Simulation summary

[r²SCAN] KNdO2 [R-3m]: lattice contribution to the thermal conductivity along a at 300 K (Boltzmann transport, r2SCAN functional) = 8.16 W/mK, κL along b at 300 K (r2SCAN, phonon BTE) = 8.16 W/mK, κL,c(300 K) from DFT (r2SCAN) + phonon BTE = 3.26 W/mK, cutoff MFP giving half of the total lattice thermal conductivity at 300 K by the BTE with the r2SCAN meta-GGA = 24.2 nm, isotopically pure average lattice thermal conductivity at 300 K (r2SCAN, BTE) = 6.62 W/mK, four-phonon contribution to the total scattering rate of heat-carrying phonons at 300 K (BTE, r2SCAN) = 9.5 %